r²SCAN run on Ir9 Ti2 Zn1 (P4/mmm, tetragonal), neutral vacancy on the Ir sublattice, Wyckoff position 1c at (0.5, 0.5, 0), Ir-rich limit finished: formation energy = 1.82 eV
r²SCAN run on Sn2P2S6 (Pc), neutral S vacancy, site 2a at 0.56 0.23 0.96, S-rich finished: formation energy = 1.08 eV